DFT results

1. non-crystalline In–Ga–Zn oxide with [In]:[Ga]:[Zn] = 4:2:3, O atom (bonded to 1 In and 2 Ga at 1.84 to 2.34 Å), defect-free, melt-quenched sample 5: r²SCAN (remark: such values missed their lab check; a learned potential made the glass) electric quadrupole coupling constant C_Q of the O-17 nucleus 5.41 MHz, electric-field-gradient (EFG) asymmetry η 0.41
2. a-InGaZnO4, O atom (bonded to 2 Ga and 1 Zn at 1.82 to 2.20 Å), defect-free, melt-quenched sample 6: r²SCAN (remark: such values missed their lab check; a learned potential made the glass) electric quadrupole coupling constant C_Q of the O-17 nucleus 5.63 MHz, electric-field-gradient (EFG) asymmetry η 0.88
3. amorphous indium-zinc oxide (1:1 In:Zn), O atom (bonded to 1 In and 4 Zn; to 1 In and 3 Zn without the defect; 2.86 Å from the defect) at an O vacancy holding one H (charge +1; as H on metal; the missing O was bonded to 1 In and 3 Zn; nearest metals Zn at 1.9 Å, In at 1.9 Å, Zn at 2.1 Å, Zn at 2.6 Å and Zn at 3.3 Å): LAK on r2SCAN geometries (remark: such values missed their lab check; a learned potential made the glass) electric quadrupole coupling constant C_Q of the O-17 nucleus -2.28 MHz
4. amorphous In-Ga-Zn oxide (In:Ga:Zn = 2:2:1), O atom (bonded to 3 In and 1 Ga; to 2 In and 1 Ga without the defect; 3.18 Å from the defect) at interstitial H (charge -1; as H on metal; nearest metals Ga at 1.6 Å, In at 2.7 Å, Zn at 2.8 Å, In at 3.1 Å and Ga at 3.5 Å): r²SCAN (remark: such values missed their lab check; a learned potential made the glass; usually not the lowest form at this charge; includes a lasting rearrangement of the glass) electric quadrupole coupling constant C_Q of the O-17 nucleus 3.66 MHz, electric-field-gradient (EFG) asymmetry η 0.57
5. amorphous indium-zinc oxide (1:3 In:Zn), O atom (bonded to 1 In and 3 Zn at 1.92 to 2.24 Å), defect-free, melt-quenched sample 3: LAK on r2SCAN geometries (remark: such values missed their lab check; a learned potential made the glass) electric quadrupole coupling constant C_Q of the O-17 nucleus 2.52 MHz
6. non-crystalline In–Ga–Zn oxide with [In]:[Ga]:[Zn] = 1:3:6, O atom (bonded to 2 In and 1 Zn; 3.96 Å from the defect) at an O vacancy holding two H (charge +2; as one H on metal and a hydroxyl; the missing O was bonded to 1 In, 1 Ga and 1 Zn; nearest metals Ga at 2.1 Å, Zn at 2.5 Å, In at 2.7 Å, Zn at 3.3 Å and Ga at 3.5 Å): r²SCAN (remark: such values missed their lab check; a learned potential made the glass) electric quadrupole coupling constant C_Q of the O-17 nucleus 4.92 MHz, electric-field-gradient (EFG) asymmetry η 0.88
7. amorphous indium-zinc oxide (1:5 In:Zn), O atom (bonded to 2 In and 1 Zn; to 2 In and 2 Zn without the defect; 1.91 Å from the defect) at an O vacancy holding two H (charge +2; as one H on metal and a hydroxyl; the missing O was bonded to 3 In; nearest metals In at 2.1 Å, In at 2.2 Å, In at 2.9 Å, Zn at 3.5 Å and In at 3.6 Å): LAK on r2SCAN geometries (remark: such values missed their lab check; a learned potential made the glass) electric quadrupole coupling constant C_Q of the O-17 nucleus -5.11 MHz
8. amorphous In-Ga-Zn oxide (In:Ga:Zn = 1:1:4), O atom (bonded to 1 In and 3 Zn at 1.95 to 2.13 Å), defect-free, quenched sample 1: HSE06 on r2SCAN geometries (remark: such values missed their lab check; a learned potential made the glass) electric quadrupole coupling constant C_Q of the O-17 nucleus -3.34 MHz
9. amorphous gallium-zinc oxide (5:1 Ga:Zn), O atom (bonded to 4 Ga; to 3 Ga without the defect; 2.92 Å from the defect) at an O vacancy (charge 0; the missing O was bonded to 3 Ga; nearest metals Ga at 1.4 Å, Ga at 1.5 Å, Ga at 2.1 Å, Ga at 3.2 Å and Ga at 3.3 Å): HSE06 on r2SCAN geometries (remark: such values missed their lab check; a learned potential made the glass) electric quadrupole coupling constant C_Q of the O-17 nucleus 3.54 MHz
10. a-In2O3, O atom (bonded to 4 In; 2.92 Å from the defect) at an O vacancy (charge +2; the missing O was bonded to 4 In; nearest metals In at 2.0 Å, In at 2.4 Å, In at 2.5 Å, In at 2.7 Å and In at 3.2 Å): HSE06 on r2SCAN geometries (remark: such values missed their lab check; a learned potential made the glass; includes a lasting rearrangement of the glass) electric quadrupole coupling constant C_Q of the O-17 nucleus 2.76 MHz
11. amorphous In-Ga-Zn oxide (In:Ga:Zn = 2:1:3), O atom (bonded to 2 In and 1 Ga; 2.55 Å from the defect) at an O vacancy holding two H (charge 0; as two H on metals; the missing O was bonded to 1 In, 1 Ga and 2 Zn; nearest metals Ga at 1.9 Å, Zn at 2.1 Å, Zn at 2.1 Å, In at 2.4 Å and Zn at 3.3 Å): LAK on r2SCAN geometries (remark: such values missed their lab check; a learned potential made the glass) electric quadrupole coupling constant C_Q of the O-17 nucleus 4.59 MHz
12. non-crystalline In–Ga–Zn oxide with [In]:[Ga]:[Zn] = 2:1:2, O atom (bonded to 2 In and 2 Zn; 3.35 Å from the defect) at interstitial H (charge -1; as a hydroxyl; nearest metals Zn at 2.3 Å, Zn at 2.4 Å, In at 2.5 Å, In at 2.7 Å and In at 3.3 Å): r²SCAN (remark: such values missed their lab check; a learned potential made the glass; metals trap two of the electrons, and in HSE06 such forms are almost never as stable as charge +1; includes a lasting rearrangement of the glass; the sign means little, as η is near 1) electric quadrupole coupling constant C_Q of the O-17 nucleus -2.49 MHz, electric-field-gradient (EFG) asymmetry η 0.98
13. non-crystalline In–Ga–Zn oxide with [In]:[Ga]:[Zn] = 2:1:1, O atom (bonded to 2 In and 1 Zn; 3.73 Å from the defect) at an O vacancy (charge 0; the missing O was bonded to 1 In, 1 Ga and 1 Zn; nearest metals Ga at 1.4 Å, In at 1.8 Å, Zn at 2.0 Å, In at 3.6 Å and In at 3.8 Å): HSE06 on r2SCAN geometries (remark: such values missed their lab check; a learned potential made the glass) electric quadrupole coupling constant C_Q of the O-17 nucleus 4.91 MHz
14. amorphous In-Ga-Zn oxide (In:Ga:Zn = 1:4:1), O atom (bonded to 2 Ga and 1 Zn; 3.51 Å from the defect) at interstitial H (charge -1; as a hydroxyl; nearest metals Ga at 2.4 Å, Ga at 2.4 Å, Ga at 2.4 Å, Ga at 2.5 Å and Ga at 2.8 Å): HSE06 on r2SCAN geometries (remark: such values missed their lab check; a learned potential made the glass; it may ionize in a larger cell; metals trap two of the electrons, and in HSE06 such forms are almost never as stable as charge +1) electric quadrupole coupling constant C_Q of the O-17 nucleus 5.60 MHz
15. non-crystalline In–Ga–Zn oxide with [In]:[Ga]:[Zn] = 5:1:3, O atom (bonded to 2 In and 2 Zn; 3.13 Å from the defect) at an O vacancy holding one H (charge -1; as H on metal; the missing O was bonded to 1 Ga and 2 Zn; nearest metals Zn at 2.0 Å, Zn at 2.0 Å, Ga at 2.1 Å, In at 2.6 Å and Ga at 3.3 Å): r²SCAN (remark: such values missed their lab check; a learned potential made the glass; metals trap two of the electrons, and in HSE06 such forms are almost never as stable as charge +1; the sign means little, as η is near 1) electric quadrupole coupling constant C_Q of the O-17 nucleus -3.60 MHz, electric-field-gradient (EFG) asymmetry η 0.94
16. amorphous indium-gallium oxide (1:1 In:Ga), O atom (bonded to 3 Ga; 2.82 Å from the defect) at an O vacancy holding two H (charge +2; as one H on metal and a hydroxyl; the missing O was bonded to 1 In and 2 Ga; nearest metals Ga at 1.6 Å, In at 2.1 Å, Ga at 2.7 Å, Ga at 3.0 Å and In at 3.2 Å): HSE06 on r2SCAN geometries (remark: such values missed their lab check; a learned potential made the glass) electric quadrupole coupling constant C_Q of the O-17 nucleus 6.40 MHz
17. non-crystalline In–Ga–Zn oxide with [In]:[Ga]:[Zn] = 5:1:6, O atom (bonded to 2 In and 1 Zn; 3.00 Å from the defect) at interstitial H (charge +1; as a hydroxyl; nearest metals Zn at 2.6 Å, In at 2.7 Å, In at 2.7 Å, In at 2.9 Å and Zn at 2.9 Å): LAK on r2SCAN geometries (remark: such values missed their lab check; a learned potential made the glass) electric quadrupole coupling constant C_Q of the O-17 nucleus 3.71 MHz
18. non-crystalline In–Ga–Zn oxide with [In]:[Ga]:[Zn] = 3:1:2, O atom (bonded to 3 In at 2.10 to 2.24 Å), defect-free, melt-quenched sample 1: r2SCAN with semicore states (remark: such values missed their lab check; a learned potential made the glass) electric quadrupole coupling constant C_Q of the O-17 nucleus 4.74 MHz
19. amorphous In-Ga-Zn oxide (In:Ga:Zn = 1:1:2), O atom (bonded to 1 In, 1 Ga and 1 Zn; 2.66 Å from the defect) at interstitial H (charge -1; as H on metal; nearest metals Zn at 1.7 Å, Zn at 1.7 Å, Ga at 2.5 Å, Zn at 3.0 Å and Ga at 3.2 Å): r²SCAN (remark: such values missed their lab check; a learned potential made the glass; usually not the lowest form at this charge) electric quadrupole coupling constant C_Q of the O-17 nucleus 5.28 MHz, electric-field-gradient (EFG) asymmetry η 0.47
20. a-Ga2O3, O atom (bonded to 3 Ga at 1.91 to 1.96 Å), defect-free, melt-quenched sample 4: LAK on r2SCAN geometries (remark: such values missed their lab check; a learned potential made the glass) electric quadrupole coupling constant C_Q of the O-17 nucleus 4.64 MHz
21. amorphous In-Ga oxide (In:Ga = 3:1), O atom (bonded to 2 In and 2 Ga; to 3 In and 1 Ga without the defect; 2.39 Å from the defect) at interstitial H (charge -1; as H on metal; nearest metals In at 1.7 Å, Ga at 2.3 Å, In at 3.0 Å, Ga at 3.2 Å and Ga at 3.2 Å): HSE06 on r2SCAN geometries (remark: such values missed their lab check; a learned potential made the glass; the structure isn't a minimum in HSE06; usually not the lowest form at this charge; includes a lasting rearrangement of the glass) electric quadrupole coupling constant C_Q of the O-17 nucleus -2.03 MHz
22. non-crystalline In–Ga–Zn oxide with [In]:[Ga]:[Zn] = 3:1:1, O atom (bonded to 3 In and 1 Ga at 1.99 to 2.24 Å), defect-free, melt-quenched sample 4: r2SCAN with semicore states (remark: such values missed their lab check; a learned potential made the glass) electric quadrupole coupling constant C_Q of the O-17 nucleus -1.34 MHz
23. non-crystalline In–Ga–Zn oxide with [In]:[Ga]:[Zn] = 4:1:1, O atom (bonded to 3 In and 1 Zn; 2.58 Å from the defect) at interstitial H (charge -1; as H on metal; nearest metals In at 1.8 Å, Zn at 2.1 Å, In at 2.6 Å, Zn at 2.8 Å and In at 3.0 Å): HSE06 on r2SCAN geometries (remark: such values missed their lab check; a learned potential made the glass; usually not the lowest form at this charge) electric quadrupole coupling constant C_Q of the O-17 nucleus 2.40 MHz
24. amorphous Ga-Zn oxide (Ga:Zn = 1:5), O atom (bonded to 4 Zn; 3.34 Å from the defect) at an O vacancy holding one H (charge +1; as H on metal; the missing O was bonded to 4 Zn; nearest metals Zn at 1.8 Å, Zn at 1.9 Å, Zn at 1.9 Å, Zn at 2.7 Å and Ga at 3.8 Å): LAK on r2SCAN geometries (remark: such values missed their lab check; a learned potential made the glass; the sign means little, as η is near 1) electric quadrupole coupling constant C_Q of the O-17 nucleus -1.86 MHz
25. amorphous In-Ga-Zn oxide (In:Ga:Zn = 3:2:1), O atom (bonded to 2 In, 1 Ga and 2 Zn; to 2 In, 1 Ga and 1 Zn without the defect; 3.01 Å from the defect) at interstitial H (charge -1; as a hydroxyl; nearest metals Ga at 2.3 Å, Zn at 2.5 Å, Ga at 2.6 Å, In at 2.8 Å and In at 2.8 Å): HSE06 on r2SCAN geometries (remark: such values missed their lab check; a learned potential made the glass; metals trap two of the electrons, and in HSE06 such forms are almost never as stable as charge +1; includes a lasting rearrangement of the glass) electric quadrupole coupling constant C_Q of the O-17 nucleus 3.56 MHz
26. amorphous In-Ga oxide (In:Ga = 1:5), O atom (bonded to 3 Ga; 2.91 Å from the defect) at interstitial H (charge -1; as a hydroxyl; nearest metals Ga at 2.4 Å, Ga at 2.7 Å, In at 2.7 Å, Ga at 2.9 Å and Ga at 3.6 Å): HSE06 on r2SCAN geometries (remark: such values missed their lab check; a learned potential made the glass; metals trap two of the electrons, and in HSE06 such forms are almost never as stable as charge +1; includes a lasting rearrangement of the glass) electric quadrupole coupling constant C_Q of the O-17 nucleus 4.86 MHz